First-principles data

According to DFT (r2SCAN), In2CuIr2FeTi2 (P-4m2) has a mean Bader basin volume (Ti) of 9.9 Å³, a mean Bader basin volume (Fe) of 13.6 Å³, a mean Bader basin volume (Ir) of 22.6 Å³, a mean Bader basin volume (Cu) of 13.6 Å³ and a mean Bader basin volume (In) of 15.4 Å³.

According to r²SCAN+rVV10, C14H19NO5 (P1) has a mean Bader basin volume (C) of 8.4 Å³, a mean Bader basin volume (H) of 6.2 Å³, a mean Bader basin volume (O) of 15.4 Å³ and a mean Bader basin volume (N) of 10.6 Å³.

At the DFT (r2SCAN) level, PtLa6N4 (Cmcm) shows a mean Bader basin volume (La) of 22.1 Å³, a mean Bader basin volume (Pt) of 33.7 Å³ and a mean Bader basin volume (N) of 16.8 Å³.

According to DFT (r2SCAN), TlZnSm (P63/mmc) has a mean Bader basin volume (Sm) of 20.8 Å³, a mean Bader basin volume (Zn) of 19.7 Å³ and a mean Bader basin volume (Tl) of 31.1 Å³.

At the DFT (r2SCAN) level, Pt2Sc2SbAs (Pm) shows a mean Bader basin volume (Sc) of 11.0 Å³, a mean Bader basin volume (Pt) of 25.4 Å³, a mean Bader basin volume (Sb) of 25.7 Å³ and a mean Bader basin volume (As) of 23.2 Å³.

According to r²SCAN+rVV10, KLiThS3 (Cmcm) has a mean Bader basin volume (K) of 21.7 Å³, a mean Bader basin volume (Li) of 3.4 Å³, a mean Bader basin volume (Th) of 21.0 Å³ and a mean Bader basin volume (S) of 35.1 Å³.

According to DFT (r2SCAN), Ga11PdCa (C2/m) has a mean Bader basin volume (Ca) of 15.3 Å³, a mean Bader basin volume (Pd) of 18.9 Å³ and a mean Bader basin volume (Ga) of 18.6 Å³.

At the r²SCAN+rVV10 level, CsCmTe2 (R-3m) shows a mean Bader basin volume (Cs) of 40.3 Å³, a mean Bader basin volume (Cm) of 22.5 Å³ and a mean Bader basin volume (Te) of 49.0 Å³.

According to DFT (r2SCAN), Ga27As26N (P1) has a mean Bader basin volume (Ga) of 16.3 Å³, a mean Bader basin volume (As) of 28.5 Å³ and a mean Bader basin volume (N) of 16.2 Å³.

According to DFT (r2SCAN), PdCo5Sc6 (Cmmm) has a mean Bader basin volume (Sc) of 10.8 Å³, a mean Bader basin volume (Co) of 20.5 Å³ and a mean Bader basin volume (Pd) of 24.5 Å³.

According to r²SCAN+rVV10, Bi2Hg (I4/mmm) has a mean Bader basin volume (Hg) of 30.2 Å³ and a mean Bader basin volume (Bi) of 31.5 Å³.

At the DFT (r2SCAN) level, MgAu8In2 (C2/m) shows a mean Bader basin volume (Mg) of 5.6 Å³, a mean Bader basin volume (Au) of 20.4 Å³ and a mean Bader basin volume (In) of 16.1 Å³.

At the r²SCAN+U level, Tl4MoF7 (C2/m) shows a mean Bader basin volume (Tl) of 30.9 Å³, a mean Bader basin volume (Mo) of 12.9 Å³ and a mean Bader basin volume (F) of 15.7 Å³.

At the DFT (r2SCAN) level, MnCaBa2N4 (Pbca) shows a mean Bader basin volume (Ba) of 25.1 Å³, a mean Bader basin volume (Ca) of 13.0 Å³, a mean Bader basin volume (Mn) of 7.9 Å³ and a mean Bader basin volume (N) of 17.5 Å³.

According to DFT (r2SCAN), Ca2Ag3Zn2 (C2/m) has a mean Bader basin volume (Ca) of 14.8 Å³, a mean Bader basin volume (Ag) of 25.4 Å³ and a mean Bader basin volume (Zn) of 20.5 Å³.

At the DFT (r2SCAN) level, TiTlKF6 (P312) shows a mean Bader basin volume (K) of 19.8 Å³, a mean Bader basin volume (Tl) of 33.4 Å³, a mean Bader basin volume (Ti) of 6.5 Å³ and a mean Bader basin volume (F) of 17.1 Å³.

At the DFT (r2SCAN) level, Ba4PtIn (P21/m) shows a mean Bader basin volume (Ba) of 35.1 Å³, a mean Bader basin volume (Pt) of 43.6 Å³ and a mean Bader basin volume (In) of 62.9 Å³.

At the DFT (r2SCAN) level, Zn2Mg2RbP3 (R-3m) shows a mean Bader basin volume (Rb) of 28.5 Å³, a mean Bader basin volume (Mg) of 6.5 Å³, a mean Bader basin volume (Zn) of 15.7 Å³ and a mean Bader basin volume (P) of 35.4 Å³.

At the DFT (r2SCAN) level, CrBaNaH6 (F-43m) shows a mean Bader basin volume (Na) of 10.5 Å³, a mean Bader basin volume (Ba) of 26.0 Å³, a mean Bader basin volume (Cr) of 10.9 Å³ and a mean Bader basin volume (H) of 11.9 Å³.

According to r²SCAN+U, Ti2CuBa2F14 (C2/c) has a mean Bader basin volume (Ba) of 23.8 Å³, a mean Bader basin volume (Cu) of 9.3 Å³, a mean Bader basin volume (Ti) of 6.5 Å³ and a mean Bader basin volume (F) of 14.4 Å³.

According to DFT (r2SCAN), Ga12CoU4 (Im-3m) has a mean Bader basin volume (U) of 21.3 Å³, a mean Bader basin volume (Co) of 14.4 Å³ and a mean Bader basin volume (Ga) of 17.8 Å³.

According to DFT (r2SCAN), Ce3RhPt2InPb2 (Amm2) has a mean Bader basin volume (Ce) of 20.9 Å³, a mean Bader basin volume (Rh) of 21.5 Å³, a mean Bader basin volume (Pt) of 27.5 Å³, a mean Bader basin volume (In) of 21.6 Å³ and a mean Bader basin volume (Pb) of 25.8 Å³.

At the r²SCAN+U level, SrCo2(PO4)2·2H2O (C2/m) shows a mean Bader basin volume (Sr) of 17.2 Å³, a mean Bader basin volume (Co) of 9.0 Å³, a mean Bader basin volume (H) of 1.4 Å³, a mean Bader basin volume (P) of 2.8 Å³ and a mean Bader basin volume (O) of 13.8 Å³.

According to DFT (r2SCAN), MoN2 (P63/mmc) has a mean Bader basin volume (Mo) of 10.8 Å³ and a mean Bader basin volume (N) of 8.8 Å³.